Calculated properties

Mg$_{16}$GdAl$_{12}$ [R3m, No. 160] | PBE+U | volume: 20 Å³ per atom
GeSn$_{4}$C [Cm, No. 8] | PBEsol | volume: 25 Å³ per atom